Computed values

Calculations on Mg₂NiPd intermetallic (space group Fm-3m, cubic) with r2SCAN yield a net magnetic moment μ of 0.06 μB/atom.